Simulation summary

With r2SCAN, we obtain for CsLuMnTe3 (space group Cmcm) a formation energy per atom of -1.29 eV/atom.
Experimentally, AgHgSI (low-temperature orthorhombic) has a density of 6.68 g/cm³ (X-ray density). Calculations on AgHgSI (space group P212121) with r2SCAN+D3 yield a D_calc of 6.30 g/cc and an E_hull (compound itself excluded from the hull) of 33 meV atom⁻¹.
With r2SCAN, we obtain for rhombohedral ScZrAs2 (space group R-3m) a mean atomic volume of 20.3 Å3/atom.
With r2SCAN, we obtain for monoclinic RbCu3Br4 (space group P2) a magnetization M of 0.00 μB/atom.
With r2SCAN+rVV10, we obtain for orthorhombic RbPdAuS2 (space group Fddd) (no spin) a formation energy per atom of -0.70 eV/atom.
Calculations on hexagonal KZnSb (space group P63/mmc) with r2SCAN+rVV10 yield a magnetization M of 0.00 μB/atom.
Calculations on triclinic PbSn2F6 (space group P-1) with r2SCAN+rVV10 yield a mean atomic volume of 16.7 Å3/atom.
Experimentally, Sb2OS2 (P-1) has a density of 4.7 g/cm³ (kermesite). Calculations on kermesite (Sb2OS2) (space group P-1) with r2SCAN+D4 yield a D_calc of 4.78 g/cc and an E_hull (compound itself excluded from the hull) of -6 meV atom⁻¹.